Calculated properties

LaPt<sub>2</sub>Zn<sub>2</sub> [P4/mmm, #123], neutral lanthanum vacancy, 30-atom host supercell, chemical potentials taken from the elemental phases / HSE06 (remark: doubtful: it includes the strain energy of another functional's geometry) / defect formation enthalpy ΔH<sub>f</sub>: 4.46 eV
LaScNiS3 [P21/m], neutral S interstitial, 24-atom cell, from the pure elements / HSE06 (remark: doubtful: it includes the strain energy of another functional's geometry) / defect formation enthalpy ΔH<sub>f</sub>: 0.53 eV
AlPSe<sub>3</sub> [C2/m, #12], neutral selenium vacancy (next to 2 Al and 1 P), 30-atom host supercell, chemical potentials taken from the elemental phases / SCAN+rVV10 (remark: doubtful: it includes the strain energy of another functional's geometry) / defect formation enthalpy ΔH<sub>f</sub>: 1.96 eV
TiNbCo<sub>4</sub>Ag<sub>2</sub> [P-4m2, #115], neutral cobalt vacancy (next to 4 Ag, 4 Co and 4 Nb), 32-atom host supercell, chemical potentials taken from the elemental phases / r²SCAN (remark: doubtful) / defect formation enthalpy ΔH<sub>f</sub>: 1.44 eV